Calculated properties

r²SCAN+rVV10 gives zinc blende Al0.75Sc0.25N co-doped with 8.33% Ca and 8.33% Zr on the cation sites (relaxed lattice parameters and positions (zero stress), one Al28Sc12Zr4Ca4N48 SQS, no configurational averaging) an effective coordination number of Zr of 3.9, a mean bond length of zirconium atoms of 2.065 Å, an effective coordination number of N of 3.7 and a mean bond length of nitrogen atoms of 1.970 Å. r²SCAN+rVV10 gives SrZrO3 perovskite (2 Nb_Zr + 1 Sr vacancy per 8 f.u.) (lowest-energy configuration found, zero stress, space group P1) (remark: not checked against measurements) an effective coordination number of Zr of 5.9, a Δr_max(Zr) from the ideal site of 0.08 Å, an avg. bond distance for Nb of 1.995 Å, a min. Nb bond length of 1.944 Å, an effective coordination number of Nb of 6 and a Δr_max(Nb) from the ideal site of 0.04 Å. r²SCAN+rVV10 gives perovskite BaZrO3 with 1 substitutional Al_Zr and 1 interstitial H in 8 formula units (lowest-energy configuration found, zero stress, space group Pm) (remark: not checked against measurements; its symmetry isn't settled) an effective coordination number of Zr of 5.9, a Δr_max(Zr) from the ideal site of 0.13 Å, an avg. bond distance for Al of 1.982 Å, a min. Al bond length of 1.874 Å, an effective coordination number of Al of 5.7 and a Δr_max(Al) from the ideal site of 0.18 Å.